Calculated properties

When silver thiophosphate(100) (Pmn2_1) (11.3-Å-thick slab) is calculated with PBEsol, the surface formation energy is 0.32 J/m².

We ran r2SCAN+rVV10 on ScVB2(010) (P2_1/m) (9.2-Å-thick slab) (remark: doubtful: it includes the strain energy of another functional's geometry) and found that its surface formation energy is 2.86 J/m².

When InGa5P3As3 (Cm) is calculated with GFN1-xTB (tight binding), the Voigt–Reuss–Hill shear modulus is 33.08 GPa, the Young's modulus (Voigt–Reuss–Hill average) is 84.94 GPa, the maximum phonon frequency at Γ (simulation cell) is 334.1 cm^-1, the energy of mixing ΔE_mix (reference states: In2PAs and Ga2PAs, both in space group Cm) is -92.67 meV/atom, the isotropic Poisson ratio (VRH) is 0.284 and the Vickers hardness predicted by an empirical model is 4.995 GPa.

When a neutral tin-site vacancy (V_Sn) (next to 2 Ge and 2 Si) in SnGe3Si3 (Imm2) (28-atom supercell) is calculated with LDA, the theoretical gap between the highest occupied and lowest unoccupied levels is 0.000 eV.